Calculated properties

compound, system, theory, remark, lowest harmonic frequency in the band [cm⁻¹], position of the band's highest-lying mode in the harmonic approximation [cm⁻¹]
(101) surface of α-cristobalite SiO2 with 4.9 Q³ silanols/nm², "band of the C-H stretch of CH bonded to two C and Mg (5 modes per cell) at the reacting site after the step O-SiMe3* + MgCp2 → O-Mg(C5H5)* + Si(C5H5)Me3 (earlier: SiMe3(NMe2) binds at O-H and loses NMe2 as HNMe2), 1.6 nm² surface cell", r2SCAN+rVV10, such values missed their lab check in r2SCAN+rVV10; the product may have lower forms, 3180, 3223
clean (111) surface of iridium, "band of the skeletal bend at N bonded to two C, Hf and Ir (mixed with the skeletal bend at Hf bonded to three Ir and three N; the lower in wavenumber of 2 such; 2 modes per cell) at the reacting site after the step Hf(NMe2)4 → Hf(NMe2)3* + NMe2*, 1.0 nm² surface cell", r2SCAN+rVV10, such values missed their lab check in r2SCAN+rVV10; the product may have lower forms, 439, 454